Computed values

According to PBEsol ΔSCF on r2SCAN+rVV10 geometries, a B atom (in BCl2; bonded to 2 Cl, and to 2 Pt of the surface) of the adsorbed product of the step BCl3 → BCl2* + Cl* on bare (111)-oriented platinum surface (0.94 nm⁻² coverage) (remark: its lab check passed, but had no case like this; the program warned about the relaxation's electronic state; the product may have lower forms) has a B 1s binding energy (referenced to the Fermi level, calibrated to one measured line) of 190.46 eV.

According to DFT-r2SCAN, an In atom (bonded to 5 O; 3.64 Å from the defect) at an O vacancy holding one H (charge +1; as H on metal; the missing O was bonded to 1 In, 1 Ga and 1 Zn; nearest metals Ga at 1.8 Å, Zn at 1.9 Å, In at 2.3 Å, Ga at 3.2 Å and Ga at 3.5 Å) in amorphous multicomponent oxide with In, Ga and Zn cations in a mole ratio of 3:2:1 (remark: such values missed their lab check, which had only other elements; a learned potential made the glass; the sign means little, as η is near 1) has a ¹¹⁵In NQCC (C_Q) of 147 MHz and a η$_{Q}$ of 0.93.